Computed values

H-covered Si(001)-2×1, reaction Si2H6(g) + H* → SiH3* + SiH4(g) (exchange with a surface group; the two bonds swap partners) at a surface Ge atom next to Ge, 2.36 nm² cell
functional: RPBE//r2SCAN+rVV10
remark: not checked against measurements
reactant adsorption energy (negative if bound): 0.40 eV
energy change on going from the separated reactants to the separated products: -0.22 eV
reaction energy to the adsorbed product state, referenced to the separated reactants, before desorption: -0.04 eV
ΔE_des of the gaseous product: -0.18 eV